DFT results

ordered Mg0.5Hg0.25Zn0.25Te [Pmm2] was studied in RS-DDH, where its theoretical band gap equals 1.90 eV.

Tl3IBr2 [Immm] was studied in DFT-r2SCAN (remark: without LO-TO splitting), where its top optical phonon equals 82 cm⁻¹.

KAg2VO4 [I-42m] was studied in r2SCAN0, where its theoretical band gap equals 3.64 eV.

Within DFT-r2SCAN, Na3CdF6 [R3] is found to have an energy of formation of -2.47 eV per atom.